Calculated properties

- Cu2ZnO4 (space group I41/amd): r2SCAN rms displacement along one axis at 298 K (Cu) 0.076 Å, rms displacement along one axis at 298 K (Zn) 0.087 Å, rms displacement along one axis at 298 K (O) 0.088 Å
- tetragonal Ba2NbVO6 (space group I4/mmm, no. 139): r2SCAN+U rms displacement along one axis at 298 K (Ba) 0.076 Å, rms displacement along one axis at 298 K (Nb) 0.055 Å, rms displacement along one axis at 298 K (V) 0.058 Å, rms displacement along one axis at 298 K (O) 0.077 Å
- orthorhombic Ca3AlSb3 (space group Pnma, no. 62): r2SCAN+rVV10 rms displacement along one axis at 298 K (Ca) 0.111 Å, rms displacement along one axis at 298 K (Al) 0.103 Å, rms displacement along one axis at 298 K (Sb) 0.099 Å
- cubic Ti7NbN8 (space group Fm-3m, no. 225): r2SCAN rms displacement along one axis at 298 K (Ti) 0.060 Å, rms displacement along one axis at 298 K (Nb) 0.055 Å, rms displacement along one axis at 298 K (N) 0.058 Å